Computed values

Q: What does RPBE on PBEsol geometries give for titanium replacing iridium at the 60-degree (1/2)⟨110⟩ dislocation in Ir (space group Fm$\bar{3}$m) (Burgers vector 1/2⟨110⟩, line along ⟨110⟩, glide plane (111), one defect per 8.1 Å of line) (remark: the same calculation in r2SCAN missed its lab check in other metals)?
A: The segregation energy to the dislocation, sign chosen so that positive means attraction is 0.46 eV.

Task: estimate the rev-vdW-DF2 result for adsorbed cyclo[C(CH)CCHCHCH] on Si-terminated ZrSi$_2$(021) (lattice setting c < a < b).
Answer: net Bader charge of the adsorbate -1.93 e, adsorption-induced work function shift Δφ for a surface area of 0.92 nm² per adsorbate -0.49 eV and highest-frequency harmonic mode of the adsorbate 3130 1/cm

Q: What does ωB97X-D3(BJ) give for the gas-phase ligand metathesis Ti(CH$_3$CH(CH$_3$)O)4 + SiH$_2$Cl$_2$ ⟶ Ti(CH$_3$CH(CH$_3$)O)3Cl + SiH$_2$ClOCH(CH$_3$)$_2$?
A: The R_Ti–O (reacting bond in reactant 1) is 1.80 angstrom, the MBO(Ti–O) for the reacting bond in the first reactant is 0.97, the Ti partial charge in the first reactant (Hirshfeld scheme) is 0.60 e, the separation between the Si and Cl atoms of the second reactant's reacting bond is 2.04 angstrom, the Mayer bond order of the reacting Si-Cl bond in the second reactant is 1.18 and the q$_{Hirshfeld}$(Si) in reactant 2 is 0.35 e.

Task: estimate the RPBE//r2SCAN+rVV10 result for the etch step (*Ge)3GeH + NF2(g) → (*Ge)3Ge• + NHF2(g) (NF2• taking H) on H-covered Ge(111) with one adatom bound to each topmost Ge (1.25 nm² cell) (remark: r2SCAN+rVV10 missed its lab check on barriers; semilocal DFT tends to lower or remove radicals' barriers).
Answer: activation energy from the adsorbed state 0.27 eV, saddle-point energy relative to the separated-reactant asymptote 0.34 eV, activation energy of the reverse reaction starting from the adsorbed products 0.47 eV and overall activation energy (maximum energy rise from any state to any later state, desorption included) 0.34 eV

Task: estimate the HSE06 hybrid DFT result for a vacancy–hydrogen defect pair ($\mathrm{Va_{In}}$–$\mathrm{H_{i}}$) in zinc-blende InP (space group F$\bar{4}$3m) (charge -1, spin 1/2, about Cs symmetry, nucleus: P with 4 In at 2.56 to 2.57 Å, 4.06 Å from the atom with the most spin, mean of 2 alike) (remark: the isotropic part lacks core polarization).
Answer: isotropic ³¹P hyperfine coupling constant 33.2 MHz and ³¹P dipolar HFC A$_{dip}$ (A∥ = A$_{iso}$ + 2A_dip) 15.9 MHz

Q: What does r2SCAN-D4//ωB97X-D3(BJ) give for the gas-phase ligand-exchange reaction WO$_2$Cl$_2$ + Al(C$_2$H$_5$)$_3$ → WO$_2$(C$_2$H$_5$)Cl + Al(C$_2$H$_5$)$_2$Cl (remark: not checked against measurements)?
A: The enthalpy of reaction at 298 K is -63.6 kJ/mol.

Q: What does ωB97M-V/SMD//B3LYP-D4 give for Al–P oxidation by H$_2$O$_2$(aq) in AlP modeled as the Al(OH)$_2$(H$_2$O)-PH$_2$ cluster (3 further explicit waters, etchant at 1 mol/L, an alternative to the lowest path found, multistep oxidation) (remark: this method missed its lab check; probably too high, as this functional overestimates saddles with a long O-O bond; the metal has fewer neighbors than in many solids, so may react far more easily than its film; the metal may hold too few waters; ωB97M-V's barriers on metals are below measured ones)?
A: The Gibbs free energy barrier at 25 °C (largest rise from the reactants or any preceding minimum) is 77.5 kJ/mol.

Q: What does r2SCAN with HSE06 band edges give for interstitial nitrogen ($\mathrm{N_{i}}$) in ordered Ga$_{0.75}$Al$_{0.25}$P (space group P$\bar{4}$3m) (an ordered alloy, in the growth that favours it most, with chemical potentials relative to the elements of -1.76 eV for N) (remark: a lower state may be missing; not checked against measurements)?
A: The E$_f$(q = +2, E$_F$ = E$_{VBM}$) is 3.48 eV, the E$_f$(q = +1, E$_F$ = E$_{VBM}$) is 3.52 eV, the E$_f$(q = 0, E$_F$ = E$_{VBM}$) is 3.83 eV, the E$_f$(q = -1, E$_F$ = E$_{VBM}$) is 5.11 eV and the midgap formation energy is 3.83 eV.

Q: What does binary-encounter-Bethe (BEB) theory on Hartree-Fock orbitals with an ωB97M-V threshold give for gaseous NbCl4(OSiMe3) (name: tetrachloro(trimethylsiloxo)niobium) (remark: not checked against measurements)?
A: The maximum total electron-impact ionization cross section is 27.6 Å² and the position of the maximum in the electron ionisation cross-section is 75 eV.

Task: estimate the LC-ωPBE-D3(BJ)/SMD//B3LYP-D4 result for the aqueous cleavage of the Sc-N bond of Sc(OH)2(H2O)-NHSc(OH)2(H2O) (a cluster model of ScN) by HF with H3O⁺ (3 further explicit waters, etchant at 1 mol/L, its parts already together, a path on which the metal first binds the new group) (remark: this method missed its lab check; includes the metal's uptake of water; the metal may hold too few waters; forms with a further bridge, which can be much lower, were left out).
Answer: free energy of the Sc–F bond-forming transition state TS1 relative to the isolated reactants at 25 °C -132.3 kJ/mol, Gibbs free energy of TS2 (Sc–N bond cleavage with H transfer) relative to the separated reactants at 25 °C -144.8 kJ/mol and relative free energy of the product complex (PC) at 25 °C, with the sum of the isolated reactants set to zero -260.5 kJ/mol

Q: What does harmonic transition-state theory on rev-vdW-DF2 give for the reaction AlH3(N(CH3)3)* → AlH2(N(CH3)3)* + H* on Al-terminated Al3Ta(110) precovered with 7.2 Br per nm² (1.4 nm² cell) (remark: this method missed its lab check on clean surfaces' barriers; the surface itself rearranges; the layer has a lower arrangement that the search missed; may include a further rebuilding of the surface; may be too fast, as any rise to the separated fragments isn't counted)?
A: The log10 k$_f$(200 °C) in s⁻¹ is 3.5, the log10 k$_f$(300 °C) in s⁻¹ is 4.8 and the log10 k$_f$(400 °C) in s⁻¹ is 5.8.

Task: estimate the r2SCAN+rVV10 result for polar o-HfO$_2$ co-doped on the cation sublattice with Sr (6.25%) and Mo (6.25%) (stress-free, one quasi-random Hf28Sr2Mo2O64 cell, uniform polarization reversal with the polar and spacer layers swapping roles).
Answer: volume per cation at the transition state 34.07 Å3 and calculated band-gap energy (at the transition state) 2.23 eV

Q: What does DD-r2SCAN give for an indium–vacancy defect pair ($\mathrm{In_{Ga}}$–$\mathrm{Va_{O}}$) in monoclinic Ga$_2$O$_3$ (in its lowest form at each charge) (remark: not checked against measurements)?
A: The lowest eigenvalue of the elastic dipole tensor in charge state 0 (positive for lattice expansion) is -1.4 eV, the second-largest principal component of the elastic dipole tensor for charge state 0 (positive if the defect expands the lattice) is 5.8 eV and the maximum eigenvalue of the elastic dipole tensor P$_{ij}$ for q = 0 (positive = expansive) is 6.7 eV.

Q: What does HSE06 hybrid DFT give for a nitrogen–vacancy defect pair ($\mathrm{N_{O}}$–$\mathrm{Va_{In}}$) in InGaZnO$_4$ (space group P2/m) (Ga and Zn ordered in rows, charge +1, spin 1/2, on the In site with 6 O at a mean 2.19 Å and the O site with 1 Ga and 3 In at a mean 2.15 Å, about C1 symmetry, nucleus: In with 6 O at 2.08 to 2.44 Å, 3.32 Å from the atom with the most spin) (remark: the isotropic part lacks core polarization)?
A: The Fermi contact hyperfine parameter a of ¹¹⁵In is 88.4 MHz and the axial hyperfine parameter b for indium-115 (with A∥ = a + 2b) is 5.77 MHz.

Q: What does r2SCAN meta-GGA give for a Ga atom (bonded to 5 O; 3.94 Å from the defect) at an O vacancy holding one H (charge +1; as H on metal; the missing O was bonded to 2 In and 1 Ga; nearest metals Ga at 1.9 Å, In at 2.7 Å, Ga at 3.0 Å, Ga at 3.2 Å and In at 3.2 Å) in amorphous In-Ga-O with In:Ga = 1:2 (remark: such values missed their lab check; a learned potential made the glass)?
A: The nuclear quadrupole coupling constant C_Q of ⁷¹Ga is 16.8 MHz and the electric field gradient asymmetry parameter is 0.36.

Task: estimate the r2SCAN+rVV10 result for a substrate-free film of 7 cation layers cut parallel to (0001) from a wurtzite-type AlN crystal (P63mc) (2×2 cell, with 3 × (OH⁻ added on the positive face and H⁺ added on the negative face), doped with 1 Y for Al per 33 Å² cell, dopants in the middle layers) (remark: not checked against measurements; sensitive to the arrangement of H; its sign can depend on which middle layer the dopants took).
Answer: change in vacuum-level discontinuity on dopant incorporation (surface with positive polarization charge minus surface with negative polarization charge) -0.20 eV

Task: estimate the PBEsol on HSE06 geometries result for Co on Ti's site in anatase TiO2 (space group I41/amd) (charge 0, spin 1/2, about C2v symmetry, nucleus: O with 2 Ti at 1.90 to 1.98 Å and 1 Co at 1.91 Å, 1.91 Å from the atom with the most spin, mean of 2 alike) (remark: a lower, rearranged state exists).
Answer: Fermi contact hyperfine coupling a$_{iso}$ of ¹⁷O -0.15 MHz, A$_{dip}$(¹⁷O) (A∥ = A$_{iso}$ + 2A_dip) 1.71 MHz, ¹⁷O quadrupole coupling constant -4.72 MHz and Voronoi atomic spin population ρ -0.017 electrons

Task: estimate the HSE06 on r2SCAN+rVV10 geometries result for polar orthorhombic (Pca21) Hf0.5Zr0.5O2 with Sr on 6.25% of the cation sites and compensating vacancies on 3.12% of the O sites (clamped to the polar phase's (001) plane at 0% biaxial strain, in its own lowest orientation, one quasi-random Hf15Zr15Sr2O62 cell) (remark: not checked against measurements).
Answer: HOMO energy relative to the polar Pca2_1 film, anion-aligned 0.00 eV and ΔE$_{CBM}$ vs polar Pca21 film (anion alignment) 0.00 eV

Task: estimate the DD-r2SCAN result for a scandium–nitrogen defect pair ($\mathrm{Sc_{Al}}$–$\mathrm{N_{i}}$) in w-AlN (in its lowest form at each charge) (remark: not checked against measurements).
Answer: transition level ε(0/-) measured from the VBM 3.11 eV, rate of change with pressure of E$_T$ − E$_V$ for the (0/-1) level 4 meV/GPa and d(E$_C$ − E$_T$)/dp, 0/-1 level 40 meV/GPa

Task: estimate the HSE06 hybrid DFT result for the N_O defect near the interface of SiO$_2$ with the polar faces of Al$_{0.25}$Ga$_{0.75}$N (2.5 Å into the amorphous SiO2 from interface 2, the N face, (000-1), of Al0.25Ga0.75N against SiO2, at a site bonded to 2 Si) (remark: one site in one model; this method missed its lab check).
Answer: (+1/0) charge transition level above the VBM of Al$_{0.25}$Ga$_{0.75}$N 1.38 eV, trap depth below the Al$_{0.25}$Ga$_{0.75}$N conduction band edge, +1/0 transition 2.34 eV, +1/0 trap level above the valence band edge of amorphous SiO$_2$ 2.23 eV, trap depth below the conduction band of amorphous SiO$_2$, +1/0 transition 5.24 eV, (0/-1) charge transition level above the VBM of Al$_{0.25}$Ga$_{0.75}$N 2.37 eV and trap depth below the Al$_{0.25}$Ga$_{0.75}$N conduction band edge, 0/-1 transition 1.35 eV

Task: estimate the DD-PBE0 on HSE06 geometries result for Tc on Zr's site in monoclinic ZrO2 (space group P21/c) (charge +1, spin 1, about C1 symmetry, nucleus: O with 1 Tc at 2.05 Å and 3 Zr at 2.18 to 2.31 Å, 2.05 Å from the atom with the most spin).
Answer: Fermi contact hyperfine coupling a$_{iso}$ of ¹⁷O -1.51 MHz, A$_{dip}$(¹⁷O) (A∥ = A$_{iso}$ + 2A_dip) -3.37 MHz, ¹⁷O quadrupole coupling constant -4.16 MHz and Voronoi atomic spin population ρ 0.043 electrons

Task: estimate the HSE06 on r2SCAN geometries result for an La atom dissolved interstitially in amorphous MgSiO$_3$ (charge +3, Fermi level at mid-gap, mean over cells' lowest sites) (remark: not checked against measurements; a learned potential made the glass).
Answer: solution energy relative to an isolated La atom -9.18 eV

Q: What does r2SCAN meta-GGA give for copper incorporated on the gallium sublattice ($\mathrm{Cu_{Ga}}$) in ordered Ga$_{0.25}$Al$_{0.75}$P (space group P$\bar{4}$3m) (an ordered alloy) (remark: the spin is unsure)?
A: The local magnetic moment on the Cu atom in charge state -1, within its PAW sphere is 0.28 Bohr magnetons.

Q: What does r2SCAN+rVV10 give for the band of the Si-O stretch of OH bonded to Hf and Si (one mode per cell) at the reacting site before the step O-HfCl3* + NH3 → O-HfCl2(NH2)* + HCl (earlier: HfCl4 binds at O-H and loses Cl as HCl) on low-cristobalite SiO$_2$(101) (single-silanol coverage: 4.9 nm⁻²) (1.6 nm² cell) (remark: not checked against measurements; less sure, as it couples to atoms that were held)?
A: The out-of-plane IR intensity per cell is 40 km/mol.